Computed values

compound & space group & theory & Np spin moment magnitude (with SOC) [Bohr magnetons] & Mo spin moment magnitude (with SOC) [Bohr magnetons] & net μ$_{spin}$ (SOC) [μB per formula unit] \\
\hline
Bi2NpMoO8 & C2/m & r2SCAN+U & 1.03 & 1.09 & 2.92 \\